DFT results

LDA predicts that ZnMnSeS [P3m1, No. 156] (4 + 4 superlattice) has a largest single-site spin moment (m_max) of 4.784 μB.

PBEsol gives a free-standing 2D crystal of CoCl2 (two layers, parallel, Cl over a deeper Cl) a largest single-site spin moment (m_max) of 2.441 μB.

Experimentally, SrMnO3 (cubic perovskite, Pm-3m) has an ordered moment of 2.6 μB (for Mn). TASK gives SrMnO3 [P63/mmc] a largest single-site spin moment (m_max) of 3.040 μB.

LDA gives As2FeGaO6 [R3m, No. 160] (remark: not the ground state) a largest single-site spin moment (m_max) of 4.082 μB.